DFT results

At the PBEsol level, a (11-20) slab of Al3AsP2 (P3m1) (3.9 Å thick layer) shows an ionization potential of 5.91 eV.
At the revPBE level, SnGe3Te4 (Cm) shows a hole mass (harmonic mean over directions) of 0.211 m_e.
According to LDA, S3Sb2 (Pnma) (remark: doubtful: it includes the strain energy of another functional's geometry) has a formation energy of -0.34 eV/atom. As measured, it has a formation enthalpy of -36 kcal/mol (298 K).
At the PBEsol level, the (001) surface of BaMoS4 (I41/a) (12.2 Å film) shows an ionization potential of 5.73 eV.
According to GLLB-SC, B1 BaTe has an electron effective mass of 0.37 m_e.
According to PBEsol, MgZn4CdO6 (Cm) has a mean distance from Zn to its 4 nearest neighbours of 1.977 Å and a mean distance from Cd to its 4 nearest neighbours of 2.192 Å.
At the PET-OMAD-S (machine-learned potential) level, LiPSeTe3Zn (P1) shows an elastic Debye temperature of 154.0 K.
According to PBEsol, the (110) surface of Heusler TiRu2Al (Fm-3m) (17.0 Å film) has a calculated band gap of 0.00 eV.
At the HSE06@PBE level, a (001) slab of ClKO4 (Pnma) (7.3 Å thick layer) shows an ionization potential of 8.89 eV.
According to PBE, N_{O} (site 4 of 4) in O8Si3Sn (P2/m) (6.25% N doping) has a lattice constant a of 4.355 Å, a lattice constant b of 2.842 Å, a lattice constant c of 8.901 Å, a mean distance from the doped site to its 3 nearest neighbours of 1.960 Å and a change in volume per atom of 0.910 %.
According to PBEsol+D3(BJ), Ga2In2SSeTe2 (Cm) (remark: doubtful: it includes the strain energy of another functional's geometry) has an energy of mixing from In4Te2SeS and Ga4Te2SeS in the Cm structure of 3.420 meV/atom.
At the MEAM (force field) level, a (10-10) slab of FePd (P6_3/mmc) (9.3 Å thick layer) shows a surface energy of 1.81 J/m2.
At the PBEsol level, YScAl2O6 (Imm2) shows a formation energy of -3.32 eV/atom.
At the PBE0@PBE level, BaO2Sr (P4/mmm) shows a calculated band gap of 4.45 eV.
At the PBE0@PBE level, wurtzite OZn shows a calculated smallest direct gap of 3.196 eV. In experiments on OZn (P63mc), the band gap is 3.37 eV (wurtzite).
According to PBEsol, the (111) surface of Cd (Fm-3m) (12.6 Å film) has a mean distance to the nearest neighbour of 3.083 Å, a distance between the film's outermost nuclei of 10.28 Å and a shortest distance between two atoms of 3.083 Å.
According to MACE-MPA-0+D3(BJ) (machine-learned potential), MgO6Zn5 (Cm) has a bulk modulus of 139 GPa.
According to r²SCAN, a (010) slab of GeNiPtSi (P2_1/m) (3.5 Å thick layer) has a surface energy of 1.14 J/m2.
According to PBEsol, a (11-20) slab of BiPdPtSb (P3m1) (8.4 Å thick layer) has a surface energy of 0.76 J/m2.
At the HSE06@PBE level, a (100) slab of α-PbO2-type GeO2 (8.6 Å thick layer) shows an ionization potential of 9.75 eV.
According to PBE, a (111) slab of CaF2-type NiSi2 (6.2 Å thick layer) has a work function of 4.48 eV. As measured, NiSi2 (Fm-3m) has a work function of 5.03 eV.
According to PBEsol, a neutral Sb vacancy (next to 4 Ga) in InGa4AlSb6 (R3) (24-atom cell, from the pure elements) has a formation energy of 2.91 eV.
According to PBEsol, zinc-blende GeSi (F-43m) has a lattice constant a of 5.539 Å, a density of 3.936 g/cm³, a mean distance to the nearest neighbour of 2.399 Å and a shortest distance between two atoms other than H of 2.399 Å.
According to r²SCAN, WC-type NNb has a lattice constant a of 2.953 Å and a lattice constant c of 2.877 Å. Experiment gives it a = 2.95, c = 2.772 Å (WC type, N-deficient, NbN0.80-NbN0.90).
At the PBEsol level, MnP-type NiSi (remark: doubtful: it includes the strain energy of another functional's geometry) shows a formation energy of -0.58 eV/atom. In experiments on NiSi (Pnma), the formation enthalpy is -20.6 kcal/mol (298 K).
At the r²SCAN level, v_{Si}⁰ in O8SiZr3 (P-43m) (48-atom simulation cell, with respect to the elemental phases) shows a formation energy of 14.59 eV.
At the PBEsol level, a (11-20) slab of CSiV2 (R-3m) (8.6 Å thick layer) shows a density of states within about 0.2 eV of the Fermi level of 0.774 states/eV per atom.
According to HSE06, a (100) slab of ClO2PbSb (Cmcm) (8.5 Å thick layer) has an ionization potential of 6.36 eV.
At the PBEsol level, Ti2InN (P63/mmc) shows a lattice constant a of 3.053 Å and a lattice constant c of 13.90 Å. Experimentally, it has a = 3.07, c = 13.97 Å (hexagonal).
According to PBE+D3(BJ), AlAsGaSb (R3m) has a hole mass (harmonic mean over directions) of 0.116 m_e.
According to PBEsol, Au (I4/mmm) has a density of states within about 0.2 eV of the Fermi level of 0.287 states/eV per atom and a mean Fermi velocity of 13.65 10⁵ m/s.
According to optB86b-vdW, a (110) slab of CoMn (Pm-3m) (7.9 Å thick layer) (remark: doubtful: it includes the strain energy of another functional's geometry) has a surface energy of 2.80 J/m2.